[DFT (PBEsol)] Fe7Pt2Co5 in P4/mmm, #123, P = 3 GPa: change in volume = -1.353 %